Calculated properties

Calculations on Gd1 Hg3 (P63/mmc) with DFT (r2SCAN) yield a mean Bader charge (Gd) of 1.59 e and a mean Bader charge (Hg) of -0.53 e.
Calculations on Cs4 H10 Mg3 (Cmce) with DFT (r2SCAN) yield a r2SCAN gap without the coupling of 3.76 eV.
With DFT (r2SCAN), we obtain for Si1 Ti2 Zn5 (Pbam) a resistivity times mean free path along worst axis of 22.4 ×10⁻¹⁶ Ω m².
Calculations on Sr6MgW4O18 (P1) with r2SCAN+U yield a theoretical least direct gap of 1.64 eV, a theoretical band gap with spin-orbit coupling of 1.49 eV and a theoretical least direct gap with spin-orbit coupling of 1.53 eV.
Calculations on As2 F14 K4 Sn1 (P-1) with r2SCAN shifted to the HSE06 gap yield a refractive index at 589 nm (at 53° from c) of 1.46, a refractive index at 589 nm (at 30° from a) of 1.49 and a refractive index at 589 nm (at 37° from b) of 1.52.
Calculations on Cl6 Cu2 K2 Mg1 (C2/m) with r2SCAN+rVV10 yield an electron density of states mass of 0.53 m_e, an effective density of conduction states at 300 K of 9.6e+18 per cm³, a distance to the next conduction band of 1.38 eV, a hole mass of 3.2 m_e, a hole density of states mass of 5.3 m_e and an effective density of valence states at 300 K of 3e+20 per cm³.
Calculations on Mn4 Sn1 Ti1 (F-43m) with DFT (r2SCAN) yield a colour CIELAB (L*) of 82, a colour CIELAB (a*) of 3, a colour CIELAB (b*) of 3 and a colour CIELAB (C*) of 5.
Calculations on B2 Rh3 Tm1 (P6/mmm) with DFT (r2SCAN) yield a colour CIELAB (L*) of 79, a colour CIELAB (a*) of 0.00, a colour CIELAB (b*) of 7 and a colour CIELAB (C*) of 7.
Calculations on Cu1 I6 Mn1 Rb2 (Cm) with r2SCAN+U+rVV10 yield a magnetic moment of 0.40 μB per atom.
With DFT (r2SCAN), we obtain for Co1 Mg2 Y1 (P-1) a bulk modulus of 49 GPa.
Calculations on Cd5 S4 Te1 (P3m1) with r2SCAN+rVV10 yield an electrons per atom (filled shells, S 3p) of 5.2 and a band centre from the valence band top (filled shells, S 3p) of -3.41 eV.
Calculations on Fe1 Mo2 Se4 (P-1) with DFT (r2SCAN) yield a r2SCAN gap without the coupling of 0.38 eV.
Calculations on SrPdNpS3 (P21/m) with DFT (r2SCAN) yield a formation energy of -1.76 eV per atom.
Calculations on LaIr2Zn9 (I41/amd) with DFT (r2SCAN) yield a resistivity times mean free path along worst axis of 20.6 ×10⁻¹⁶ Ω m².
Calculations on Co2 Hf3 Rh1 (P4/mmm) with DFT (r2SCAN) yield a site moments (Co) of 1.52 μB and a site moments (Rh) of 0.17 μB.
With DFT (r2SCAN), we obtain for Al2 Pd1 Ru1 (P4/mmm) an electrons per atom (filled shells, Ru 4d) of 7.7, a band centre from the Fermi level (filled shells, Ru 4d) of -2.78 eV, an electrons per atom (filled shells, Pd 4d) of 9.3, a band centre from the Fermi level (filled shells, Pd 4d) of -4.62 eV, an electrons per atom (filled shells, Al 3p) of 2.1 and a band centre from the Fermi level (filled shells, Al 3p) of -4.61 eV.